{"compound": "MoSi2-type AlAu2", "system": "Al-site Cd, 1-in-16 replacement", "method": "r2SCAN meta-GGA", "density of states within about 0.4 eV of the Fermi level [states/eV per atom]": 0.246}
{"compound": "nevskite (BiSe)", "system": "Bi-site Nb (site 1 of 3), 1-in-18 replacement", "method": "r2SCAN+D3(BJ)", "net spin moment of the cell [μB]": 2.007, "largest spin moment on one atom [μB]": 1.471}
{"compound": "GeSi13", "space_group": "P1, #1", "system": "neutral antisite Ge on the Si sublattice (site 4 of 7), periodic cell with 42 atoms", "method": "r2SCAN meta-GGA", "mean outward shift of the defect site's first shell of neighbours [Å]": 0.034, "largest shift of a host atom [Å]": 0.034}
{"compound": "BaPtZn3", "space_group": "I4mm, #107", "system": "neutral vacancy on the Zn sublattice (5-fold site), periodic cell with 25 atoms", "method": "GGA-PBEsol", "density of states within about 0.4 eV of the Fermi level [states/eV per atom]": 0.473}
{"compound": "Hf5Pd3", "space_group": "P4/mmm, #123", "system": "Pd-site Pt (site 1 of 2), 1-in-12 replacement", "method": "GGA-PBEsol", "substitution energy [eV]": -0.8}
{"compound": "Ge5S2Se2Te", "space_group": "R3m, #160", "system": "neutral vacancy on the S sublattice (site 1 of 2), periodic cell with 40 atoms", "method": "HSE06 hybrid DFT", "mean outward shift of the defect site's first shell of neighbours [Å]": -0.054, "largest shift of a host atom [Å]": 0.284}
{"compound": "S2Se2TaW", "space_group": "R3m, #160", "system": "Se-site Te (next to 3 W), 1-in-8 replacement", "method": "DFT-LDA", "remark": "doubtful: it includes the strain energy of another functional's geometry", "substitution energy [eV]": 0.8}
{"compound": "InN2SbTi4(11-20) surface", "space_group": "P-6m2, #187", "system": "slab thickness = 7.9 Å", "method": "HSE06 hybrid DFT", "density of states within about 0.2 eV of the Fermi level [states/eV per atom]": 0.403}
{"compound": "Cd4Hg2Se3Te3", "space_group": "P3m1", "system": "Ag substituting for Hg (next to 1 Se and 3 Te), 1 in 6", "method": "GGA-PBEsol", "remark": "doubtful: the moment doesn't fit the electron count, so bands are partly filled on this k-mesh", "calculated gap between filled and empty levels [eV]": 0.000}
{"compound": "tetradymite-type Sb2SeTe2", "system": "Se-site S, 1-in-13 replacement", "method": "HSE06+D3(BJ)", "calculated gap between filled and empty levels [eV]": 0.175}
{"compound": "LiO", "space_group": "P-6m2", "system": "(11-20) surface, 7.8 Å film", "method": "GGA-PBEsol", "electron affinity [eV]": 2.6}
{"compound": "Ir3V(0001) surface", "space_group": "P6_3/mmc, #194", "system": "slab thickness = 6.5 Å", "method": "r2SCAN+SOC", "density of states within about 0.2 eV of the Fermi level [states/eV per atom]": 1.014}
{"compound": "BFe6In2", "space_group": "P-62m, #189", "method": "DFT-LDA", "magnetic moment [μB/atom]": 1.4}
{"compound": "AuCaGeY", "space_group": "F-43m, #216", "system": "Ge-site Ga, 1-in-8 replacement", "method": "HSE06 hybrid DFT", "density of states within about 0.4 eV of the Fermi level [states/eV per atom]": 0.243}
{"compound": "AuC2Nb4Zn", "space_group": "P-6m2, #187", "system": "neutral antisite Zn on the Au sublattice, periodic cell with 32 atoms", "method": "r2SCAN meta-GGA", "density of states within about 0.4 eV of the Fermi level [states/eV per atom]": 0.451}
{"compound": "C2N3Nb4W", "space_group": "P-6m2, #187", "system": "neutral vacancy on the W sublattice, periodic cell with 40 atoms", "method": "HSE06 hybrid DFT", "density of states within about 0.4 eV of the Fermi level [states/eV per atom]": 0.368}
{"compound": "La6NSe3S2", "space_group": "C2/m", "system": "(010) surface, 18.4 Å film", "method": "WC", "density of states within about 0.2 eV of the Fermi level [states/eV per atom]": 0.505}
{"compound": "MgSc2In", "space_group": "Cmcm", "system": "Zn substituting for In, 1 in 12", "method": "HSE06 hybrid DFT", "substitution energy [eV]": 0.6}
{"compound": "Ta2Si3Ge", "space_group": "Amm2", "method": "HSE06 hybrid DFT", "volume [Å³/atom]": 15}
{"compound": "Ti2CuH2", "space_group": "I4/mmm", "system": "(100) surface, 7.8 Å film", "method": "r2SCAN meta-GGA", "density of states within about 0.2 eV of the Fermi level [states/eV per atom]": 0.614}
{"compound": "P2S4Zr5", "space_group": "R-3m, #166", "system": "neutral vacancy on the S sublattice (6-fold site), periodic cell with 33 atoms", "method": "DFT-LDA", "density of states within about 0.4 eV of the Fermi level [states/eV per atom]": 0.453}
{"compound": "Pd2Si2Zn", "space_group": "C2/m, #12", "method": "r2SCAN+D3(BJ)-ATM", "volume [Å³/atom]": 16}
{"compound": "Ge2SiSn2", "space_group": "P1, #1", "system": "neutral Sn interstitial, relative to the pure elements, supercell of 30 atoms", "method": "DFT-LDA", "formation energy [eV]": 3.1}
{"compound": "AlCdCuTe3", "space_group": "Cm, #8", "system": "Cu-site Mn, 1-in-6 replacement", "method": "r2SCAN+rVV10", "remark": "doubtful: the moment doesn't fit the electron count, so bands are partly filled on this k-mesh", "net spin moment of the cell [μB]": 4.25, "largest spin moment on one atom [μB]": 4.444}
{"compound": "AsBa2HgSb(100) surface", "space_group": "P2_1/m, #11", "system": "slab thickness = 15.3 Å", "method": "vdW-DF3-opt1", "electron affinity [eV]": 2.8}
{"compound": "AlGa6N2P5", "space_group": "Cm, #8", "system": "Ga-site Ge (site 3 of 6), 1-in-12 replacement", "method": "SOGGA", "calculated widest gap near the Fermi level [eV]": 0.849, "calculated gap between filled and empty levels [eV]": 0.000}
{"compound": "B2 FeSi", "system": "Si-site Zn, 1-in-16 replacement", "method": "HSE06 hybrid DFT", "remark": "doubtful: it includes the strain energy of another functional's geometry", "substitution energy [eV]": 0.7}
{"compound": "Cs2F6KRh", "space_group": "Fm-3m, #225", "method": "HSE06 hybrid DFT", "lattice constant a [Å]": 9.138, "density [g/cm³]": 4.543, "mean distance to the nearest neighbour [Å]": 2.295, "shortest distance between two atoms [Å]": 1.983, "expt.": "a = 9.049 Å (elpasolite, powder), density = 4.59 g/cm³ (elpasolite, powder)"}
{"compound": "CuTe3TiTl", "space_group": "P-1, #2", "system": "neutral antisite Tl on the Te sublattice (next to 3 Ti), periodic cell with 36 atoms", "method": "r2SCAN meta-GGA", "mean outward shift of the defect site's first shell of neighbours [Å]": 0.263, "largest shift of a host atom [Å]": 0.310}
{"compound": "CoGeMn", "space_group": "Cmcm, #63", "method": "GGA-PBEsol", "volume [Å³/atom]": 12}
{"compound": "AsTi2(001) surface", "space_group": "I4/mmm, #139", "system": "slab thickness = 21.1 Å", "method": "r2SCAN meta-GGA", "mean distance to the nearest neighbour [Å]": 2.606, "distance between the film's outermost nuclei [Å]": 18.62, "shortest distance between two atoms [Å]": 2.597}
{"compound": "Ge5S4Se8Sn", "system": "isolated sheet", "method": "DFT-LDA", "ionization potential [eV]": 5.9}